First-principles data

[PET-OMat-S (machine-learned potential)] Cu2Fe3Ir3 (Cmmm): shear modulus (Hill average) = 87.57 GPa, Young's modulus (Hill average) = 227.3 GPa, Poisson's ratio (Hill average) = 0.298, longitudinal speed of sound in a polycrystal = 4.665 km/s, transverse speed of sound in a polycrystal = 2.502 km/s, elastic Debye temperature = 354.4 K
[vdW-DF2] O2SrZn (R-3m), -2% equibiaxial strain in (10-10): electron effective mass = 0.50 m_e
[DFT (r2SCAN)] GaAlBAs2P (P1), P1 order with 56% unlike pairs: formation energy = -0.3 eV/atom
[BEEF-vdW] Hg3Ni6TaV2 (Cmmm), same cell size and shape as TaV2Ni6Zn3: density of states within about 0.4 eV of the Fermi level = 0.734 states/eV per atom